crystal; case; functional; remark; hole mass (harmonic mean over directions) [m_e]
indium monoselenide; free-standing 2D crystal, uniaxial strain εxx = +1.6%, x ∥ shortest lattice vector; GLLB-SC; doubtful; 4.362